Relaxed structures from a DFT study of P on Ga's site at the As core of the 30° Shockley partial in GaAs (F-43m)

They can include metastable forms and reference structures, such as a clean host or a free molecule. Learned potentials proposed many of the starting structures, and made any amorphous part.

The defect in the dipole's cell (As288Ga287P, charge +1), relaxed in r2SCAN:
576
Lattice="21.4436 -19.6645 0.9696 20.3312 19.6645 -0.8532 0 0 16.0337" pbc="T T T"
As 12.492 9.385 -0.372
Ga 28.723 10.232 -0.277
As 17.196 6.13 -0.195
As 24.156 6.124 -0.154
Ga 19.518 6.941 -0.159
Ga 26.462 6.94 -0.203
As 19.488 9.394 -0.168
As 26.428 9.392 -0.203
Ga 14.825 10.204 -0.241
Ga 21.805 10.208 -0.158
As 14.851 12.667 -0.209
Ga 24.226 3.672 -0.102
As 21.803 12.663 -0.117
Ga 17.182 13.483 -0.133
Ga 24.113 13.481 -0.139
As 24.132 15.934 -0.053
As 17.247 15.941 -0.043
Ga 19.576 16.777 -0.013
Ga 12.928 -2.91 0.224
Ga 26.866 -2.862 0.229
As 31.643 -3.593 0.391
Ga 10.72 -6.284 0.489
Ga 31.624 -6.076 0.489
As 10.715 -3.875 0.518
As 8.386 -7 0.613
Ga 6.092 -2.885 0.754
Ga 33.997 -2.813 0.86
As 6.107 -0.419 0.942
Ga 3.877 0.442 1.004
As 41.216 -0.423 1.111
Ga 38.927 0.413 1.169
As 4.209 2.884 1.213
As 34.162 -0.37 1.287
Ga 6.575 3.681 1.273
As 6.636 6.136 1.367
Ga 34.489 3.751 1.509
As 34.527 6.194 1.543
Ga 8.993 6.888 1.525
Ga 11.328 10.239 1.605
As 11.407 2.796 1.678
As 32.192 2.995 1.679
As 13.684 6.117 1.707
Ga 29.911 7.001 1.678
As 29.892 9.44 1.703
Ga 13.729 3.661 1.784
As 27.626 6.136 1.793
Ga 16.013 6.937 1.794
As 15.997 9.395 1.777
As 22.958 9.385 1.843
Ga 18.323 10.209 1.834
Ga 25.267 10.197 1.81
As 25.253 12.646 1.847
As 18.433 2.855 1.895
As 25.388 2.854 1.906
Ga 20.748 3.667 1.91
Ga 27.686 3.679 1.85
As 20.679 6.12 1.854
Ga 22.992 6.933 1.85
As 18.335 12.666 1.874
Ga 20.654 13.485 1.897
As 9.466 -0.664 2.013
As 16.209 -0.415 2.027
As 23.225 -0.421 2.034
As 30.048 -0.413 1.951
Ga 11.655 0.378 2.03
Ga 18.532 0.405 2.018
Ga 25.527 0.401 2.002
As 20.7 15.942 1.987
Ga 23.014 16.776 1.975
As 18.725 -16.787 2.214
Ga 21.037 -15.956 2.179
Ga 21.105 -6.138 2.248
As 21.046 -3.685 2.175
Ga 16.391 -2.863 2.187
Ga 23.36 -2.873 2.18
As 21.106 -13.501 2.255
Ga 16.498 -12.664 2.316
Ga 23.427 -12.684 2.262
As 16.503 -10.213 2.336
As 23.451 -10.227 2.286
Ga 18.813 -9.402 2.288
Ga 25.777 -9.417 2.327
As 25.771 -6.961 2.298
As 18.791 -6.949 2.265
Ga 14.142 -6.134 2.334
As 14.088 -3.667 2.264
As 28.056 -3.686 2.276
Ga 30.375 -2.827 2.316
Ga 28.098 -6.144 2.369
Ga 32.17 0.654 2.381
As 30.456 -10.29 2.466
Ga 11.877 -9.435 2.474
As 11.857 -6.993 2.507
As 32.792 -6.946 2.528
Ga 9.543 -3.044 2.509
Ga 7.223 -6.209 2.637
As 7.23 -3.772 2.702
Ga 35.132 -6.157 2.752
As 35.187 -3.697 2.844
Ga 37.54 -2.892 2.939
Ga 7.421 0.41 2.878
As 2.803 -0.423 3.009
Ga 0.527 0.422 3.056
As 37.785 -0.437 3.156
Ga 35.503 0.367 3.255
As 7.767 2.831 3.282
As 35.614 2.858 3.467
Ga 10.146 3.579 3.604
As 10.16 6.061 3.583
Ga 33.381 6.994 3.568
As 12.493 9.397 3.639
Ga 31.088 3.849 3.693
As 31.053 6.264 3.686
Ga 12.489 6.923 3.686
Ga 28.737 10.222 3.73
As 14.925 2.848 3.824
As 28.846 2.859 3.842
As 17.19 6.124 3.814
Ga 26.467 6.946 3.803
As 19.488 9.392 3.84
As 26.432 9.397 3.803
Ga 14.824 10.214 3.769
As 14.844 12.678 3.802
As 21.921 2.852 3.922
Ga 17.251 3.671 3.878
Ga 24.225 3.668 3.903
As 24.161 6.122 3.851
Ga 19.512 6.937 3.851
Ga 21.805 10.208 3.851
As 21.81 12.665 3.89
Ga 17.174 13.485 3.881
Ga 24.123 13.484 3.869
As 24.166 15.943 3.949
As 19.744 -0.416 4.017
As 26.636 -0.427 4.046
Ga 15.053 0.402 4.042
Ga 22.049 0.4 4.016
Ga 28.921 0.377 3.975
As 17.227 15.943 3.979
Ga 19.553 16.775 4.004
As 12.738 -0.441 4.133
As 22.175 -16.781 4.181
Ga 17.574 -15.959 4.234
Ga 24.505 -15.949 4.19
As 17.569 -3.684 4.189
As 24.535 -3.695 4.207
Ga 19.873 -2.867 4.162
Ga 26.855 -2.873 4.244
As 17.638 -13.5 4.305
As 24.583 -13.496 4.271
Ga 19.95 -12.681 4.266
Ga 26.918 -12.687 4.33
As 19.967 -10.224 4.29
As 26.952 -10.227 4.346
Ga 15.346 -9.4 4.348
Ga 22.284 -9.411 4.286
As 22.269 -6.956 4.262
As 15.32 -6.947 4.326
Ga 17.628 -6.137 4.266
Ga 24.591 -6.149 4.287
Ga 12.934 -2.885 4.288
As 13.05 -10.235 4.447
Ga 29.291 -9.425 4.444
As 29.302 -6.948 4.397
As 31.66 -3.591 4.395
Ga 10.678 -6.165 4.518
Ga 31.63 -6.075 4.493
As 8.383 -6.998 4.621
As 10.65 -3.7 4.561
Ga 6.153 -2.912 4.751
Ga 34.037 -2.849 4.853
As 6.342 -0.446 4.905
Ga 32.254 0.65 4.865
Ga 4.041 0.42 4.984
As 41.138 -0.424 5.149
Ga 38.853 0.417 5.216
As 4.233 2.877 5.214
As 34.376 -0.435 5.282
Ga 6.582 3.685 5.274
As 6.641 6.142 5.37
Ga 34.509 3.758 5.489
Ga 8.984 6.927 5.547
As 32.228 2.975 5.644
As 34.534 6.199 5.555
Ga 11.328 10.251 5.616
As 11.382 2.781 5.693
As 13.678 6.111 5.719
Ga 29.906 7.007 5.717
As 29.892 9.442 5.725
Ga 13.721 3.648 5.793
Ga 27.677 3.683 5.828
As 27.621 6.138 5.801
Ga 16.01 6.934 5.802
As 15.997 9.393 5.783
Ga 18.324 10.206 5.841
Ga 25.271 10.198 5.819
As 30.244 -0.356 5.947
As 18.445 2.858 5.896
As 25.382 2.853 5.913
Ga 20.756 3.672 5.915
As 20.686 6.124 5.86
Ga 22.998 6.935 5.855
As 22.962 9.388 5.851
As 25.257 12.648 5.86
As 18.339 12.664 5.879
Ga 20.659 13.485 5.901
As 16.311 -0.422 6.011
As 23.198 -0.424 6.045
Ga 18.601 0.408 6.009
Ga 25.489 0.399 6.031
As 20.71 15.943 5.985
Ga 23.025 16.779 5.97
As 18.71 -16.784 6.228
Ga 21.026 -15.952 6.193
As 21.04 -3.686 6.182
Ga 16.415 -2.873 6.189
Ga 23.354 -2.875 6.188
Ga 11.621 0.376 6.22
As 21.101 -13.497 6.265
Ga 16.502 -12.656 6.322
Ga 23.422 -12.675 6.274
As 16.501 -10.204 6.348
As 23.453 -10.22 6.296
Ga 18.812 -9.401 6.298
Ga 25.781 -9.409 6.339
As 25.779 -6.951 6.307
As 18.787 -6.948 6.275
Ga 14.164 -6.16 6.343
Ga 21.101 -6.139 6.257
As 14.124 -3.709 6.269
As 28.079 -3.669 6.28
Ga 30.403 -2.791 6.315
Ga 28.11 -6.133 6.376
As 30.452 -10.264 6.482
Ga 11.881 -9.449 6.459
As 11.873 -7.012 6.464
As 32.789 -6.938 6.54
Ga 7.229 -6.215 6.651
As 7.223 -3.775 6.74
Ga 9.522 -3.012 6.663
Ga 35.127 -6.152 6.773
As 35.171 -3.692 6.88
Ga 37.519 -2.879 6.961
As 2.844 -0.418 6.956
Ga 0.561 0.423 7.018
Ga 7.339 0.431 6.992
As 37.697 -0.418 7.215
As 9.517 -0.61 7.262
Ga 35.402 0.444 7.345
As 7.752 2.853 7.295
As 35.596 2.903 7.488
Ga 10.144 3.605 7.607
As 10.157 6.08 7.591
Ga 33.373 7.001 7.58
As 12.495 9.405 7.647
Ga 31.089 3.732 7.681
As 31.072 6.185 7.687
Ga 12.49 6.933 7.693
Ga 28.727 10.23 7.741
As 14.959 2.855 7.824
As 28.818 2.884 7.841
As 17.202 6.135 7.82
Ga 26.464 6.941 7.814
As 19.492 9.398 7.849
As 26.431 9.392 7.813
Ga 14.829 10.214 7.776
As 14.854 12.675 7.808
Ga 29.002 0.438 7.91
As 21.926 2.854 7.93
Ga 17.274 3.685 7.879
Ga 24.23 3.673 7.912
As 24.159 6.126 7.861
Ga 19.523 6.945 7.858
Ga 21.809 10.21 7.86
As 21.806 12.665 7.899
Ga 17.184 13.487 7.884
Ga 24.117 13.48 7.878
As 19.759 -0.416 8.036
As 26.702 -0.413 8.022
Ga 15.226 0.417 8.016
Ga 22.053 0.401 8.035
As 17.247 15.944 7.975
As 24.137 15.934 7.959
Ga 19.575 16.778 8.006
As 12.981 -0.46 8.104
As 22.183 -16.78 8.181
Ga 24.513 -15.952 8.191
As 17.57 -3.686 8.206
As 24.543 -3.685 8.212
Ga 19.876 -2.868 8.175
Ga 26.865 -2.863 8.244
Ga 17.573 -15.953 8.25
As 17.637 -13.495 8.315
As 24.585 -13.497 8.274
Ga 19.949 -12.678 8.278
Ga 26.92 -12.693 8.338
As 19.97 -10.221 8.299
Ga 22.287 -9.407 8.296
As 22.274 -6.951 8.269
Ga 17.624 -6.139 8.28
Ga 24.596 -6.141 8.293
Ga 12.991 -2.918 8.289
As 26.952 -10.231 8.357
Ga 15.338 -9.401 8.366
As 15.314 -6.947 8.354
As 29.297 -6.946 8.413
As 31.642 -3.592 8.409
As 13.03 -10.213 8.467
Ga 29.287 -9.421 8.463
Ga 10.733 -6.297 8.508
Ga 31.624 -6.075 8.507
As 10.76 -3.888 8.53
As 8.396 -7.002 8.63
Ga 6.102 -2.903 8.763
Ga 33.995 -2.812 8.878
As 6.141 -0.431 8.924
Ga 3.901 0.442 9.012
As 41.21 -0.423 9.138
Ga 38.924 0.414 9.192
As 4.216 2.885 9.229
As 34.159 -0.369 9.305
Ga 6.58 3.685 9.29
As 6.637 6.14 9.389
Ga 34.488 3.751 9.528
As 34.528 6.193 9.564
Ga 8.986 6.909 9.57
Ga 11.329 10.245 9.628
As 11.447 2.819 9.663
As 32.191 2.995 9.697
As 13.699 6.137 9.721
Ga 29.913 7.007 9.697
As 29.895 9.448 9.724
As 9.601 -0.606 9.798
Ga 13.765 3.685 9.787
As 27.628 6.14 9.811
Ga 16.027 6.952 9.808
As 16.004 9.406 9.793
Ga 25.278 10.211 9.827
As 18.457 2.864 9.903
As 25.39 2.857 9.922
Ga 20.766 3.68 9.922
Ga 27.687 3.683 9.867
As 20.691 6.132 9.87
Ga 23.003 6.944 9.866
As 22.968 9.397 9.86
Ga 18.329 10.217 9.85
As 18.34 12.673 9.891
As 25.269 12.662 9.864
Ga 20.66 13.49 9.914
As 16.357 -0.418 10.037
As 23.229 -0.418 10.049
As 30.043 -0.412 9.969
Ga 11.796 0.415 10.033
Ga 18.636 0.416 10.035
Ga 25.529 0.402 10.017
As 20.708 15.946 10.002
Ga 23.024 16.778 9.991
As 18.724 -16.785 10.232
Ga 21.035 -15.954 10.199
As 21.05 -3.683 10.191
Ga 16.424 -2.869 10.211
Ga 23.364 -2.87 10.196
As 21.105 -13.499 10.273
Ga 16.499 -12.664 10.334
Ga 23.425 -12.682 10.282
As 23.45 -10.225 10.304
Ga 18.814 -9.403 10.306
Ga 25.776 -9.414 10.348
As 25.769 -6.958 10.316
As 18.794 -6.95 10.283
Ga 21.106 -6.137 10.265
As 14.12 -3.676 10.318
As 28.054 -3.684 10.294
Ga 30.373 -2.826 10.334
As 16.504 -10.213 10.355
Ga 14.155 -6.136 10.371
Ga 28.096 -6.142 10.389
Ga 32.167 0.654 10.4
As 30.453 -10.275 10.498
Ga 11.877 -9.417 10.502
As 11.86 -6.968 10.542
As 32.793 -6.942 10.548
Ga 9.569 -2.987 10.467
Ga 7.241 -6.188 10.65
As 7.26 -3.745 10.713
Ga 35.132 -6.155 10.771
Ga 7.498 0.404 10.809
As 35.187 -3.695 10.862
Ga 37.541 -2.892 10.957
As 2.833 -0.423 11.021
Ga 0.547 0.422 11.07
As 37.782 -0.437 11.176
Ga 35.5 0.366 11.274
As 7.79 2.819 11.288
As 35.614 2.856 11.485
Ga 10.171 3.542 11.591
As 10.176 6.037 11.613
Ga 33.38 6.999 11.587
Ga 31.087 3.851 11.711
As 31.053 6.266 11.704
Ga 12.498 6.918 11.703
As 12.495 9.394 11.659
Ga 28.746 10.25 11.748
As 14.98 2.879 11.823
As 17.208 6.144 11.828
Ga 26.474 6.96 11.82
As 26.442 9.414 11.821
Ga 14.826 10.214 11.787
As 14.845 12.678 11.82
As 21.929 2.859 11.94
As 28.845 2.861 11.86
Ga 17.295 3.698 11.887
Ga 24.231 3.677 11.92
As 24.169 6.132 11.869
Ga 19.528 6.952 11.867
As 19.497 9.404 11.857
Ga 21.814 10.218 11.868
As 21.82 12.674 11.906
Ga 17.176 13.486 11.897
Ga 24.134 13.494 11.885
Ga 22.075 0.406 12.045
Ga 28.917 0.379 11.994
Ga 15.236 0.451 12.006
As 17.231 15.944 11.995
As 24.181 15.951 11.963
Ga 19.559 16.775 12.019
As 19.781 -0.412 12.056
As 26.632 -0.424 12.067
As 12.944 -0.348 12.095
As 22.181 -16.781 12.196
Ga 24.511 -15.952 12.209
As 17.588 -3.687 12.215
As 24.535 -3.691 12.226
Ga 19.89 -2.865 12.185
Ga 17.573 -15.96 12.252
As 17.639 -13.501 12.322
As 24.584 -13.498 12.289
Ga 19.949 -12.68 12.285
As 19.967 -10.223 12.309
Ga 22.284 -9.409 12.305
As 22.269 -6.954 12.28
Ga 17.636 -6.14 12.288
Ga 24.59 -6.145 12.305
Ga 26.854 -2.87 12.263
Ga 12.944 -2.827 12.308
Ga 26.918 -12.688 12.352
As 26.952 -10.227 12.365
Ga 15.351 -9.403 12.37
As 15.33 -6.953 12.354
As 29.301 -6.944 12.42
As 31.659 -3.59 12.413
As 13.051 -10.228 12.468
Ga 29.289 -9.419 12.473
Ga 10.677 -6.07 12.536
Ga 31.629 -6.074 12.513
As 8.397 -6.961 12.642
As 10.63 -3.57 12.59
Ga 6.168 -2.895 12.765
Ga 34.036 -2.85 12.871
As 6.428 -0.44 12.891
Ga 32.251 0.649 12.883
Ga 4.102 0.414 12.984
As 41.148 -0.424 13.16
Ga 38.86 0.416 13.23
As 4.247 2.873 13.227
As 34.373 -0.436 13.301
Ga 6.596 3.67 13.293
As 6.649 6.131 13.383
Ga 34.509 3.756 13.505
As 34.536 6.197 13.569
Ga 8.993 6.905 13.572
Ga 11.328 10.244 13.635
As 11.464 2.66 13.709
As 32.228 2.975 13.66
As 13.677 6.089 13.733
Ga 29.907 7.014 13.733
As 29.892 9.453 13.741
Ga 13.781 3.623 13.813
Ga 27.677 3.687 13.845
As 27.622 6.144 13.818
Ga 16.011 6.927 13.817
As 15.996 9.387 13.8
Ga 25.277 10.211 13.837
As 18.453 2.865 13.917
As 25.382 2.857 13.932
Ga 20.764 3.678 13.934
As 20.691 6.13 13.878
Ga 23.003 6.942 13.872
As 22.968 9.396 13.868
Ga 18.323 10.205 13.858
As 18.34 12.663 13.895
As 25.266 12.663 13.879
Ga 20.66 13.486 13.917
As 16.334 -0.416 14.034
As 30.242 -0.356 13.964
P 11.547 0.255 13.963
Ga 18.621 0.416 14.041
As 20.715 15.944 14.001
Ga 23.032 16.782 13.986
As 23.199 -0.421 14.08
Ga 25.49 0.402 14.057
As 18.712 -16.785 14.244
Ga 21.029 -15.954 14.209
As 21.045 -3.685 14.207
Ga 16.421 -2.869 14.204
Ga 23.357 -2.872 14.21
As 21.102 -13.498 14.282
Ga 16.504 -12.66 14.34
Ga 23.422 -12.676 14.29
As 23.452 -10.22 14.312
Ga 18.814 -9.401 14.318
As 25.778 -6.95 14.324
As 18.791 -6.949 14.298
Ga 21.104 -6.138 14.278
As 14.123 -3.694 14.277
As 28.078 -3.666 14.298
Ga 30.403 -2.79 14.333
As 16.505 -10.21 14.367
Ga 25.78 -9.409 14.357
Ga 14.162 -6.151 14.358
Ga 28.108 -6.129 14.395
As 30.455 -10.279 14.5
Ga 11.876 -9.423 14.468
As 11.862 -6.978 14.472
As 32.789 -6.943 14.558
Ga 7.236 -6.179 14.671
Ga 9.496 -2.853 14.735
Ga 35.127 -6.154 14.79
As 7.23 -3.738 14.764
As 35.172 -3.694 14.897
Ga 37.521 -2.881 14.977
As 2.868 -0.416 14.955
Ga 0.579 0.421 15.022
Ga 7.364 0.377 15.054
As 37.7 -0.419 15.228
As 7.736 2.819 15.313
Ga 35.405 0.443 15.359
As 35.597 2.902 15.503
As 9.554 -0.504 15.563
Ga 10.141 3.488 15.629
As 10.169 6.001 15.587
Ga 33.373 7.002 15.59
Ga 31.089 3.733 15.696
As 31.072 6.185 15.701
Ga 12.483 6.907 15.707
Ga 29.004 0.439 15.928
As 14.957 2.854 15.858
As 28.818 2.885 15.857
Ga 17.274 3.681 15.902
As 12.806 -0.402 15.971
As 26.705 -0.412 16.043
Ga 15.126 0.412 15.977
As 21.921 2.853 15.953
As 19.734 -0.415 16.079
Ga 22.036 0.401 16.068
As 22.188 -16.783 16.195
Ga 24.518 -15.955 16.205
As 17.563 -3.68 16.227
As 24.545 -3.686 16.232
Ga 19.87 -2.867 16.195
Ga 17.575 -15.955 16.267
As 17.638 -13.497 16.332
As 24.587 -13.5 16.287
Ga 19.95 -12.68 16.294
Ga 26.923 -12.7 16.35
As 19.971 -10.223 16.317
Ga 22.287 -9.408 16.313
As 22.275 -6.953 16.288
Ga 17.622 -6.135 16.298
Ga 24.597 -6.141 16.311
As 26.954 -10.236 16.37
Ga 15.338 -9.402 16.379
As 15.313 -6.948 16.364
As 29.298 -6.949 16.427
As 13.029 -10.211 16.47
Ga 29.289 -9.425 16.476
